Computed values

At the PBEsol level, Al4GaNiMn2 (Pmmm) shows a net magnetic moment of 0.59 μB per atom.
According to vdW-DF2, CoMgO2 (R-3m) (at a pressure of 2 GPa) has a net magnetic moment of 0.75 μB per atom.
According to PBEsol, Cd2MnO4 (Fmmm) (on the lattice of Pb2MnO4) has a net magnetic moment of 0.00 μB per atom.
According to r2SCAN, Co5La3GeO14 (P1) has a net magnetic moment of 0.17 μB per atom.
According to B3LYP, CdCl2-type NiCl2 has a net magnetic moment of 0.67 μB per atom.
According to PBE, BaCuB2O5 (C2) (+4.5% biaxial strain in the (001) plane) has a net magnetic moment of 0.11 μB per atom.
At the PBEsol level, BiFeSrBaO6 (F-43m) (+3.6% (001) biaxial strain, out-of-plane dimension fixed) (remark: not the ground state) shows a net magnetic moment of 0.30 μB per atom.
At the HSE06 level, NbFeCaPbO6 (F-43m) (remark: not the ground state) shows a net magnetic moment of 0.50 μB per atom.